1. trigonal GeSi2C2Sn (P3m1): LDA (remark: without LO-TO splitting) maximum zone-center phonon frequency (no LO-TO splitting) 777 cm⁻¹
2. tetragonal CuAl2AsSe2 (I-4m2): LDA electron effective mass m* 0.16 m0
3. hexagonal FrScTe2 (P6_3/mmc): HSE06 computed bandgap 1.64 eV
4. AlBN2 (R3m), +1.6% uniaxial strain along [0001]: r2SCAN mean transverse normal strain -0.235 %